When an O atom (bonded to 1 In and 3 Zn; 3.30 Å from the defect) at interstitial H (charge -1; as a hydroxyl; nearest metals Zn at 2.4 Å, Zn at 2.6 Å, In at 2.8 Å, In at 2.8 Å and In at 2.9 Å) in glassy InGaZnO4 is calculated with r²SCAN (remark: such values missed their lab check; a learned potential made the glass; it may ionize in a larger cell; metals trap two of the electrons, and in HSE06 such forms are almost never as stable as charge +1), the electric quadrupole coupling constant C_Q of the O-17 nucleus is -1.56 MHz and the quadrupole asymmetry parameter η is 0.71.